Within r²SCAN, a neutral B vacancy in YbBO3 (R-3c) (40-atom cell, from the pure elements) is found to have an E_form of 11.0 eV.
A neutral Sn self-interstitial in Sc2SnN (P63/mmc) (32-atom cell, from the pure elements) was studied in LDA (remark: doubtful: it includes the strain energy of another functional's geometry), where its E_form equals 6.0 eV.
A neutral missing Ta atom in TaRu3 (P63/mmc) (24-atom cell, Ru-rich) was studied in r2SCAN+SOC, where its E_form equals 3.0 eV.
Within r2SCAN+rVV10, a neutral In vacancy (10-fold site) in In5Al (Fmmm) (24-atom cell, In-rich) (remark: doubtful) is found to have an E_form of 0.3 eV.